First-principles data

crystal; symmetry; system; method; remark; result
Hf–O bond cleavage in Hf(OH)₃-OHf(OH)₃ (a cluster model of HfO₂) by HF₂⁻ in aqueous solution; -; no further explicit waters, etchant at 1 mol/L, a path on which the metal first binds the new group; LC-ωPBE-D3(BJ)/SMD//B3LYP-D4; "this method missed its lab check; includes the metal's uptake of water; the metal may hold too few waters; with so few waters the separated reactants lie too high, so the etchant seems too reactive; forms with a further bridge, which can be much lower, were left out"; "G(reactant complex) − G(separated reactants) at 25 °C 11.6 kJ mol⁻¹; Gibbs energy change at 25 °C from the separated reactants to the first intermediate (bond uncleaved, metal bearing a new group other than water) -49.8 kJ mol⁻¹; ΔG‡(TS2) with respect to the separated reactants for Hf–F bond formation at 25 °C -25.2 kJ mol⁻¹; Gibbs free energy of the second intermediate (bond intact, new non-water ligand on the metal) relative to the separated reactants at 25 °C -100.0 kJ mol⁻¹; TS3 free energy referenced to the free reactants (H transfer, 25 °C) -38.6 kJ mol⁻¹; Gibbs free energy of the fourth transition state (Hf-O bond cleavage) relative to the separated reactants at 25 °C -53.2 kJ mol⁻¹"
bare copper(111); -; MoCl5 adsorbed, 0.88 nm² supercell; r2SCAN+rVV10; -; ΔE_ads for the molecularly adsorbed state (negative = stable) -3.84 eV
Y- and W-codoped o-ZrO₂ (Pca2₁), Y at 12.5% and W at 6.25% of the cation sublattice; -; zero pressure, one Zr₂₆Y₄W₂O₆₄ SQS; r2SCAN+rVV10; not checked against measurements; "bulk modulus (Voigt–Reuss–Hill average) 185 GPa; shear modulus (Voigt–Reuss–Hill average) 96 GPa"
the gas-phase dissociation SiMe2(OEt)2⁺ → SiMe(OEt)2 + CH3⁺; -; -; ωB97M-V//ωB97X-D3(BJ); not checked against measurements; dissociation energy D_0 4.74 eV
NH₃-assisted Ga-O hydrolysis step in aqueous etching of Ga₂O₃ (modeled by the Ga(OH)₂(H₂O)-OGa(OH)₂(H₂O) cluster); -; 3 more waters included explicitly, 1 mol dm⁻³ etchant, proceeds by hydrolysis; r2SCAN-D4/SMD//B3LYP-D4; "this method missed its lab check; the change with temperature is unreliable; the metal has fewer neighbors than in many solids, so may react far more easily than its film; the metal may hold too few waters; ωB97M-V's barriers on metals are below measured ones; forms with a further bridge, which can be much lower, were left out"; log10 of the Eyring rate constant per bond (s⁻¹) at 80 °C and 1 M etchant 8.8
the reaction SiHBr2* → SiHBr* + Br* on Si-terminated C49-TiSi2(021) (axes a < c < b); -; -; rev-vdW-DF2; not checked against measurements; ΔE_rxn (species adsorbed separately) -0.58 eV
t-phase Hf₀.₅Zr₀.₅O₂ (space group P42/nmc) with 6.25 cation% Al and 6.25 cation% Ta; -; polar-phase (001) in-plane lattice, ε∥ = +2%, this phase in its lowest-energy epitaxial orientation, single quasirandom Hf₁₄Zr₁₄Al₂Ta₂O₆₄ supercell; DFT-LDA; "not checked against measurements; the tetragonal cell is distorted, and is tetragonal only on average"; mean high-frequency relative permittivity 5.17
alpha-quartz SiO2; P3221; Pt migration by the interstitial mechanism, path: the lowest for long-range travel along one line, charge 0; r2SCAN meta-GGA; not checked against measurements; migration barrier Em 0.47 eV
ZrF₄ (amorphous); -; reaction ZrCl2* + 2 F* → Zr vacancy + ZrF2Cl2(g) at a top Zr atom (originally bonded to 6 F), 1.39 nm² surface cell; HSE06-D3(BJ)//r2SCAN+rVV10; "not checked against measurements; a state may be metastable; one site of one small amorphous model"; E_des(etch product) 2.40 eV
LaF₃ bulk phase; P-3c1; etch reaction LaF3(s) + 2 HI(g) → LaFI2(g) + 2 HF(g); ωB97M-V//r2SCAN+rVV10; only r2SCAN+rVV10 has a lab check's verdict; total reaction energy per atom removed 4.79 eV
ZnO; -; lithium in an interstitial position, +1 charge state, excluding phonon scattering by free carriers, isotropic average; r2SCAN + T-matrix and Boltzmann transport; "this method missed its lab check on dopants that give free carriers; the defect's scattering is probably a little low"; "lattice thermal conductivity at 300 K for a defect concentration of 1 × 10¹⁷ cm⁻³ 48.1 W/m·K; 300 K lattice thermal conductivity at a defect density of 1E18 cm-3 47.9 W/m·K; phonon contribution to the thermal conductivity at 300 K with 1 × 10¹⁹ defects per cm³ 46.4 W/m·K; kph (300 K, defect conc. 1e20 cm⁻³) 36.7 W/m·K; lattice part of the thermal conductivity at 300 K with 1 × 10²¹ defects per cm³ 18.1 W/m·K"
MoO₂Br₂ on Mo(110); -; -; r2SCAN+rVV10//rev-vdW-DF2; the same calculation in rev-vdW-DF2 missed its lab check; "adsorption energy (negative values indicate binding) -6.05 eV; formation energy ΔEf with respect to solid molybdenum and gaseous HBr, H₂O and H₂ -6.51 eV"
free-standing (111) slab of polar orthorhombic (Pca21) ZrO₂ with 5 cation layers; -; c as the polar axis, uptake of 3 H₂O per surface plus transfer of 1 H⁺ from the positive to the negative surface, cell area 46 Å²; r2SCAN+rVV10; not checked against measurements; "E_surf (mean of both faces, relative to the crystal and free H2O at 0 K) 0.02 J/m^2; excess energy over the bulk monoclinic (P21/c) polymorph and free H₂O molecules at 0 K 41.2 meV per cation; E(parent bulk) − E(monoclinic P21/c bulk) 34.8 meV per cation; E_ads(H₂O) per cell vs. the bare slab (negative = favourable) -8.947 eV"
TiN; Fm3̄m; vacancy-mediated migration of lithium, substitutional on the Ti site, paired with V_Ti; PBEsol on r2SCAN geometries; "not checked against measurements; activation energies built on it missed their lab check"; "3D migration barrier 3.45 eV; peak energy of the highest impurity–vacancy exchange step, measured from the most strongly bound impurity–vacancy pair 1.76 eV"
a-Si₃N₄ slab terminated by NH₂ (4.3 nm⁻²) and NH (4.3 nm⁻²); -; "reaction Mo(CO)6 → Mo(CO)5* + CO at a full inhibitor layer of butanoic acid (bound by nPrCOOH + NH2* → C4H7O2* + NH3; 4.3 per nm²), less one molecule per cell,, 1.16 nm² supercell"; optB88-vdW//r2SCAN+rVV10; "not checked against measurements; its edge-sharing tetrahedra may be unusually reactive; one patch of a glass that a learned potential made; the separated products may be too high; the slab has a lower form"; E(separated products) − E(separated reactants) 0.82 eV
dissociation of adsorbed cyclo[CH₂CHCHCHCHCH] into adsorbed C₆H₆ and H on the Rh(211) surface; -; -; optB88-vdW//rev-vdW-DF2; the same calculation in rev-vdW-DF2 missed its lab check; forward barrier Ea,fwd, referenced to the adsorbed reactant 0.46 eV
CoSi; P2₁3; V_Co–V_Si complex; r2SCAN meta-GGA; "this method missed its lab check on diffusion in compounds; a lower path may exist; uses lower magnetic states in which it wasn't relaxed"; "migration barrier Em 1.37 eV; Ea of diffusion including the defect formation energy, stoichiometric compound at 300 °C 3.77 eV"
gas-phase ion-pair formation e⁻ + CrMe → Cr⁺ + CH3⁻ + e⁻; -; -; r2SCAN-D4//ωB97X-D3(BJ); not checked against measurements; thermochemical threshold at 0 K 9.32 eV
adsorbed AlCl₃ on Al/Sc-terminated Al₃Sc(111); -; -; rev-vdW-DF2; -; "shortest Al_ads–Al_surf distance 2.62 Å; shortest adsorbate-to-substrate Al–Sc bond distance 3.14 Å; shortest adsorbate-to-substrate Cl–Sc bond distance 2.65 Å; shortest adsorbate-to-substrate Cl–Al bond distance 2.84 Å; longest Al-Cl bond length in the adsorbate 2.35 Å"
Σ77 (8-23)[11-2] symmetric tilt grain boundary in CsCl-type RuAl; -; -; RPBE; not checked against measurements; grain boundary energy 1.608 J/m^2
gas-phase dissociation SnMe2(OH)⁺ → SnMe2⁺ + OH; -; -; ωB97M-V//ωB97X-D3(BJ); not checked against measurements; dissociation energy D_0 3.86 eV
one Ti atom on free-standing graphene with a single C vacancy whose 3 rim atoms are replaced by N; -; -; rev-vdW-DF2 on r2SCAN+rVV10 geometries; "not checked against measurements; leaving the opening costs more"; trans-sheet penetration energy barrier measured from the as-landed position 2.15 eV
amorphous InGaZnO₄ with a low mass density of 5.24 g cm⁻³; -; "Ga atom (neighbours O at 1.82, 1.83, 1.88 and 1.89 Å; nearest metal Zn at 3.16 Å; 4.67 Å from the defect) at an O vacancy (charge +1; the missing O was bonded to 1 Ga and 2 Zn; nearest metals Ga at 1.8 Å, Zn at 2.0 Å, Zn at 2.2 Å, Zn at 3.0 Å and Ga at 3.6 Å)"; LAK on r2SCAN geometries; "not checked against measurements; a learned potential made the glass; the isotropic part lacks core polarization; this form is never the stable one in HSE06"; "isotropic hyperfine parameter for ⁶⁹Ga 76.7 MHz; principal ⁶⁹Ga hyperfine coupling constant of smallest magnitude 73.1 MHz; intermediate-magnitude principal value of the ⁶⁹Ga hyperfine tensor 73.1 MHz; ⁶⁹Ga hyperfine principal value (largest in magnitude) 83.8 MHz"
gas-phase dissociative electron attachment e⁻ + ZnEt(NEt2) → Zn(NEt2) + C2H5⁻; -; -; B2GP-PLYP-D3(BJ)//ωB97X-D3(BJ); not checked against measurements; thermochemical threshold at 0 K 3.30 eV